With PBEsol+D3(BJ), we obtain for Na substituting for Ca in CaLi2 (I41/amd) (1 in 8) a near-Fermi-level density of states (DOS, window half-width ≈ 0.4 eV) of 0.699 states/eV per atom.

Calculations on bromine at the selenium position (site 5 of 7) in Pt5S3Se7 (P3m1) (doped with 4.76% bromine) with DFT (LDA) yield a near-Fermi-level density of states (DOS, window half-width ≈ 0.4 eV) of 0.308 states/eV per atom.

With optB88-vdW, we obtain for Mg6GaSb (Pmm2) a near-Fermi-level density of states (DOS, window half-width ≈ 0.4 eV) of 0.431 states/eV per atom.

Calculations on Ti2TaNbAl12 (Pmmm) with DFT-PBEsol yield a near-Fermi-level density of states (DOS, window half-width ≈ 0.4 eV) of 0.311 states/eV per atom.

Calculations on Rh2Bi (Fm-3m) with rSCAN yield a near-Fermi-level density of states (DOS, window half-width ≈ 0.4 eV) of 0.471 states/eV per atom.

With r²SCAN+rVV10, we obtain for α-aluminium a near-Fermi-level density of states (DOS, window half-width ≈ 0.4 eV) of 0.374 states/eV per atom, a G_H of 40.54 GPa, an E_Hill of 106.2 GPa, a C11 of 137.5 GPa, a C12 of 71.24 GPa and a C44 of 46.39 GPa. Experiment gives it a shear modulus of 26 GPa (fcc), a Young's modulus of 70.6 GPa (99.5% purity), a C11 of 106.75 GPa (single crystal, 298 K), a C12 of 61.3 GPa (cubic, single crystal, 298 K) and a C44 of 28 GPa (fcc, single crystal, 298 K).

With rev-vdW-DF2, we obtain for a neutral niobium vacancy in TiNbGe4 (Amm2) (30-atom host supercell) a near-Fermi-level density of states (DOS, window half-width ≈ 0.4 eV) of 0.401 states/eV per atom.

With DFT-PBEsol, we obtain for Fe3Ni5 (P2/m) a near-Fermi-level density of states (DOS, window half-width ≈ 0.4 eV) of 1.032 states/eV per atom, a spin polarization P close to the Fermi level of -44.63 % and a maximum local spin moment of 2.526 μ_B.